First-principles data

r²SCAN+rVV10 gives a neutral Sn-site vacancy (V_Sn) in SnClBr (Pnma, No. 62) (periodic cell with 24 atoms) an average outward displacement of the defect's nearest neighbors of 0.004 angstrom and a maximum atomic displacement in the host lattice of 0.873 angstrom. r²SCAN+rVV10 predicts that IrWHf2O8 (Cmm2, No. 35) has a density of electronic states g(E) within roughly 0.4 eV on either side of the Fermi level of 0.171 states/eV per atom. r²SCAN+D3(BJ) gives Ta4SeS11 (Pm, No. 6) an average distance between Ta and its 8 nearest neighbours of 2.545 angstrom. r²SCAN predicts that a substitutional As impurity at the Bi site (As_Bi) in BiInNa2I6 (R3, No. 146) (1-in-4 replacement) has a unit cell dimension a of 8.021 angstrom, a lattice constant c of 22.24 angstrom, an average bond length at the dopant site (6 nearest neighbors) of 2.915 angstrom and a ΔV/V (per-atom volumes) of -1.777 %. r²SCAN gives Fe3CrSb4 (P-3m1, No. 164) a net magnetization of 0.9 μB per atom. r²SCAN predicts that a neutral Zn-site vacancy (V_Zn) in Zn3Mg4 (R-3, No. 148) (periodic cell with 28 atoms) has a density of electronic states g(E) within roughly 0.4 eV on either side of the Fermi level of 0.291 states/eV per atom. GGA-PBEsol gives Nb2SC MAX phase (11-20) (4.9 Å thick layer) a surface energy γ of 2.1 J/m². HSE gives a substitutional Te impurity at the Se site (Te_Se) (site 1 of 7) in a sheet of Ga6In2Se7S (1-in-14 replacement) an E_vac − E_VBM of 6.2 eV.